First-principles data

Q: What does r²SCAN+rVV10 give for BaCu₂BiSb (P4/nmm)?
A: The electrons per atom (filled shells, Ba 5p) is 6.0, the band centre from the Fermi level (filled shells, Ba 5p) is -13.60 eV, the electrons per atom (filled shells, Cu 3d) is 9.8, the band centre from the Fermi level (filled shells, Cu 3d) is -2.88 eV, the electrons per atom (filled shells, Bi 6s) is 1.9 and the band centre from the Fermi level (filled shells, Bi 6s) is -11.01 eV.

Task: estimate the DFT-r2SCAN result for Ti2Pd9Pt (P4/mmm).
Answer: electrons per atom (filled shells, Ti 3d) 2.6, band centre from the Fermi level (filled shells, Ti 3d) -2.58 eV, electrons per atom (filled shells, Pd 4d) 9.3, band centre from the Fermi level (filled shells, Pd 4d) -2.98 eV, electrons per atom (filled shells, Pt 5d) 9.0 and band centre from the Fermi level (filled shells, Pt 5d) -2.51 eV

Task: estimate the r²SCAN+U result for ZnNiVO₄ (C222₁).
Answer: electrons per atom (filled shells, O 2p) 5.1 and band centre from the valence band top (filled shells, O 2p) -3.90 eV

Q: What does DFT-r2SCAN give for YPdZnGa₂ (I4̄m2)?
A: The electrons per atom (filled shells, Ga 4s) is 1.2, the band centre from the Fermi level (filled shells, Ga 4s) is -6.99 eV, the electrons per atom (filled shells, Ga 4p) is 2.6 and the band centre from the Fermi level (filled shells, Ga 4p) is -2.83 eV.